First-principles data

Be-doped rock-salt MgO (4 Be replacing Mg in 16 formula units), one quasi-random cell, (001) film clamped to the lattice of TiN, space group P1, pseudocubic axes a ≤ b / LDA (remark: not checked against measurements; the film keeps a shear from its dopants' order; includes local shifts around the defects) / P_ion (formal charges): 51.0 μC/cm2
amorphous InGaZnO4, O atom (neighbours Ga at 1.84 Å (which has 4 O), Ga at 1.87 Å (3 O), Zn at 1.94 Å (5 O); 3.18 Å from the defect) at an O vacancy holding one H (charge 0; as H on metal; the missing O was bonded to 1 Ga and 3 Zn; nearest metals Zn at 1.7 Å, Zn at 1.9 Å, Ga at 2.1 Å, Zn at 2.2 Å and In at 3.4 Å) / LAK on r2SCAN geometries (remark: a learned potential made the glass; it may ionize in a larger cell; this form is never the stable one in HSE06) / site-projected s spin magnetisation (PAW sphere): 0.005 electrons / on-site p spin magnetisation within the PAW radius: 0.062 electrons
free-standing (010) slab of polar orthorhombic (Pca21) HfO2 with 6 cation layers, polar axis c, 2×1 cell, bare, doped with 1 Al for Hf and 1 interstitial H per 53 Å² cell, dopants in the second cation layer at the face with the higher vacuum level before doping / r2SCAN+rVV10 (remark: not checked against measurements) / dopant solution energy (sources: corundum and H2O, sink: monoclinic HfO2): -0.555 eV per Al / ΔE_vac(doped) − ΔE_vac(undoped), both taken as the originally higher-E_vac face minus the originally lower one: -0.35 eV
α-quartz SiO2, Hf-on-Si substitution neighboring an As-on-Si substitution, charge 0, spin 1/2, about C1 symmetry, nucleus: As with 4 O at 1.72 to 1.86 Å, part of the defect and with the most spin / r2SCAN on HSE06 geometries (remark: this charge is never the stable one) / ⁷⁵As NQCC: -105 MHz / site spin magnetisation (Voronoi-cell integration): 0.424 electrons
first transition state encountered when aqueous F⁻ breaks the Si-O bond of Si(OH)2F-OSi(OH)3 (a cluster representing SiO2), 6 further explicit waters, etchant at 1 mol/L, associative path; at this point: Si-F forms / ωB97M-V/SMD//B3LYP-D4 / Si-O Wiberg bond order (bond to the leaving group): 0.70 / q_IAO(central Si): 1.96 e / IAO charge q(O) of the leaving atom: -1.03 e / Si-F WBO (bond being formed): 0.18
bare C54-TiSi2(001), surface Si atom (bonded to 2 Si and 4 Ti, and to Si of the adsorbate; 0.1 Å below the adsorbate-free surface's top heavy atom; one of 2 alike) beside reacted SiBr4 (split into Br2Si (on Si and Ti) and 2 × Br (on Ti)), coverage 0.64 per nm² / r2SCAN ΔSCF on r2SCAN+rVV10 geometries (remark: its lab check passed, but had no case like this; the thin slab distorts; the surface is metastable, as it has a lower form; other products may be lower) / Si 2p3/2 binding energy (referenced to the Fermi level, calibrated to one measured line): 99.08 eV / Si 2p3/2 chemical shift referenced to the substrate's own Si 2p3/2 line: 0.11 eV / Si 2p3/2 core-level shift excluding final-state screening, relative to the same line of the substrate: 0.12 eV / Si 2p3/2 core-level shift from the substrate line (final-state part only): -0.01 eV
the reaction Ni(dmap)* → Ni* + dmap* on Al/Ni-terminated NiAl(110) precovered with 5.3 Al(CH3) per nm², 0.94 nm² cell, dmap: 1-dimethylamino-2-propoxide / rev-vdW-DF2 (remark: this method puts whole depositions too far uphill; an adsorbed state may be short-lived) / reaction energy with each species adsorbed separately: -0.56 eV
bare W(110), S atom (bonded to H and C, and to 2 W of the surface) of intact adsorbed BuSH, coverage 0.88 per nm² / RPBE ΔSCF on r2SCAN+rVV10 geometries (remark: not checked against measurements; at best metastable, as a reacted form is lower) / core-level S 2p3/2 binding-energy shift (relative to S bonded to H and C in gaseous BuSH, after adding the adsorbate-free surface's work function): -0.27 eV
hydroxylated monoclinic ZrO2(-111), with 4.5 bridging OH per nm², band of the bend of OH bonded to two Zr (the lower in wavenumber of 2 such; one mode per cell) at the reacting site before the step O-H* + O-HfCl3* → (O)2HfCl2* + HCl (earlier: HfCl4 binds at O-H and loses Cl as HCl), 1.3 nm² cell / PBEsol (remark: not checked against measurements; rough, from few k-points) / absolute IR intensity A per cell (E ∥ surface, both directions summed): 83 km/mol
the reaction RhCl3* → RhCl2* + Cl* on Rh(111) precovered with 5.0 C2H5 per nm², 1.01 nm² cell / harmonic transition-state theory on optB88-vdW//rev-vdW-DF2 (remark: the same calculation in rev-vdW-DF2 missed its lab check on clean surfaces' barriers; no saddle, and the path may rise further; may be too fast, as any rise to the separated fragments isn't counted) / log10(s_r) at 300 °C, with s_r the reactive sticking coefficient without blocking by the layer: 0.0
Ca-doped wurtzite Zn0.67Mg0.33O with Ca on 16.7% of cation sites, unstressed, one Zn24Mg16Ca8O48 SQS, uniform polarity inversion across the flat-layer hexagonal state / r2SCAN+rVV10 (remark: this method missed its lab check; probably an upper bound; real films switch at far lower fields) / theoretical intrinsic coercivity from the steepest slope of the polarization-reversal path, forward: 6.5 MV/cm / E_c (intrinsic, max. path slope, backward): 7.4 MV/cm
Zn_i near the amorphous SiO2/amorphous InGaZnO4 interface, model 2, 0.7 Å deep in the amorphous SiO2 measured from interface #1, number of O bonds 4 for charge +2 e and 4 for charge 0 e / HSE06 (remark: one site in one model; one charge is only metastable; includes a wider rearrangement of the stack; this method missed its lab check) / Fermi level above the amorphous InGaZnO4 VBM at which charge states +2 and +1 have equal formation energy: 3.28 eV / E_C − E_t (+2/+1, a-InGaZnO4): -0.66 eV / Fermi level above the amorphous SiO2 VBM at which charge states +2 and +1 have equal formation energy: 4.71 eV / E_C − E_t (+2/+1, a-SiO2): 2.76 eV / Fermi level above the amorphous InGaZnO4 VBM at which charge states +2 and 0 have equal formation energy: 2.65 eV / E_C − E_t (+2/0, a-InGaZnO4): -0.03 eV
amorphous In-Ga-Zn-O (In:Ga:Zn = 1:3:2), O atom (of a hydroxyl; neighbours Ga at 2.00 Å (which has 5 O), In at 2.38 Å (6 O); H at 0.966 Å; 0.97 Å from the defect) at interstitial H (charge -1; as a hydroxyl; nearest metals Ga at 2.4 Å, Ga at 2.7 Å, Ga at 2.7 Å, In at 2.7 Å and In at 2.8 Å) / LAK ΔSCF on r2SCAN geometries (remark: a learned potential made the glass; metals trap two of the electrons, and in HSE06 such forms are almost never as stable as charge +1; without the cell's charged background, about 0.2 eV higher per unit of positive charge) / oxygen 1s core-level binding energy minus its mean value in the film without defects: 0.61 eV
gaseous Fe(iPr-amd)2⁺, sextet, cation of: bis(N,N'-diisopropylacetamidinato)iron / ωB97X-D3(BJ) / zero-point energy: 13.390 eV
adsorbate-free amorphous HfO2, etch step *OH + *OH → *O + H2O(g) (H2O forming from OH and a neighbouring OH; once the site has reacted with 2 HBr), surface unit cell of 1.19 nm² / rev-vdW-DF2//r2SCAN+rVV10 (remark: not checked against measurements; a higher saddle may lie on the way; one patch of a glass that a learned potential made; the initial surface may have a lower form) / overall activation energy with desorption included, taken as the largest climb from any state to a later one: 1.57 eV
amorphous In-Ga-Zn-O (In:Ga:Zn = 1:4:1), O atom (neighbours Ga at 1.91 Å (which has 3 O), In at 2.10 Å (5 O), In at 2.14 Å (6 O); 2.6 Å from the defect) at an O vacancy with one H 2.2 Å away (charge 0; as H on metal; the missing O was bonded to 3 Ga; the metals nearest to the vacant site are Ga at 1.6 Å, Ga at 1.7 Å, Ga at 2.4 Å, Ga at 3.7 Å and Ga at 3.7 Å) / HSE06 on r2SCAN geometries (remark: not checked against measurements; a learned potential made the glass; this form is never the stable one in HSE06) / ¹⁷O Fermi contact term: 4.7 MHz / ¹⁷O hyperfine principal value (smallest in magnitude): -4.5 MHz / ¹⁷O HFC tensor principal value of intermediate magnitude: 8.2 MHz / largest-magnitude principal value of the ¹⁷O hyperfine tensor: 10.4 MHz